Simulation summary

When trigonal Pu$_2$LiCs$_3$Br$_9$ (space group P$\bar{3}$m1, No. 164) is calculated with r2SCAN+U, the mean atoms-in-molecules (AIM) basin volume for Cs is 42.6 Å3, the mean atoms-in-molecules (AIM) basin volume for Li is 4.0 Å3, the mean atoms-in-molecules (AIM) basin volume for Pu is 22.6 Å3 and the mean atoms-in-molecules (AIM) basin volume for Br is 42.4 Å3.
We ran DFT-r2SCAN on orthorhombic Sn$_6$Mg$_6$La (space group Immm, No. 71) and found that its atomic volume is 25.0 Å^3/atom.
We ran r2SCAN+rVV10 on monoclinic ScBr$_3$ (space group C2/m, No. 12) and found that its m$_h$* (17° from c*) is 0.84 m₀, its effective hole mass along a direction 17° from the a axis is 2.1 m₀ and its b-axis hole mass m$_h$,b is 4.9 m₀.
When tetragonal Al$_4$AuCu (space group P4/mmm, No. 123) is calculated with DFT-r2SCAN, the reflectance at 450 nm is 53 %, the reflectance at 550 nm is 32 %, the reflectance at 633 nm is 37 % and the reflectance at 650 nm is 46 %.